DFT results

HSE run on Si dangling bond (backed by three O) with added F near the interface of SiO2 on Si0.5Ge0.5(001) strained to Si, 3.2 Å deep in a-SiO2, measured from interface 2 (remark: one site in one model; shallow levels aren't counted; a lower structure may be missing) finished: charge state with the lowest formation energy at every Fermi level in the Si0.5Ge0.5 gap = 0.00 e